Simulation summary

formula & case & functional & remark & result \\
\hline
P_Al at the Σ3 (111)[1-10] STGB in CsCl-type NiAl & one solute atom per 0.57 nm² & RPBE & not checked against measurements & energy of the solute at its most stable segregation site minus that on a substitutional site in bulk NiAl -0.54 eV \\
S_Al substitutional defect at the coincidence interface between NiAl(110) and O-terminated SiO2(0001) (α-quartz) & substituting for Al 1.6 Å from the interface plane, one solute atom per 1.74 nm², matched at 15:8 surface cells, rotated by 30°, SiO2 strained by 2.9% and 0.8% & r2SCAN & not checked against measurements; an idealized interface, with no sites tried inside the SiO2; the partner has distorted; a lower, rearranged form isn't counted & E_seg vs. substitutional solute in bulk NiAl (E_seg < 0: segregation favored) -2.21 eV \\